an extra V atom in amorphous Ta50N32O18, relaxed from the largest voids, mean over sites / DFT-r2SCAN (remark: a learned potential made the glass) / Bader charge of V (at rest) 1.18 e / Bader volume of V (at rest) 10.5 Å³ / magnetic moment of V (at rest) 1.20 μB / distance from V to its nearest atom (at rest) 1.99 Å
tetragonal IrO2 (space group P4_2/mnm), vanadium interstitial migration / DFT-r2SCAN / Bader charge of V (in the lowest state) 1.75 e / magnetic moment of V (in the lowest state) 1.05 μB / relaxation volume (in the lowest state) 12.3 Å³ / shortest V-O distance (in the lowest state) 1.89 Å / shortest V-Ir distance (in the lowest state) 2.45 Å
orthorhombic TiSi2 (space group Fddd), vanadium at an interstitial site / DFT-r2SCAN / Bader charge of V 0.49 e / magnetic moment of V 0 μB / relaxation volume 18.9 Å³ / shortest V-Si distance 2.30 Å / shortest V-Ti distance 2.46 Å
tetragonal TiAlN2 (space group I4_1/amd), vanadium interstitial migration, atomically ordered alloy / DFT-r2SCAN / Bader charge of V (in the lowest state) 1.16 e / magnetic moment of V (in the lowest state) 0.38 μB / relaxation volume (in the lowest state) 20.6 Å³ / shortest V-N distance (in the lowest state) 1.95 Å / shortest V-Al distance (in the lowest state) 2.22 Å / shortest V-Ti distance (in the lowest state) 2.38 Å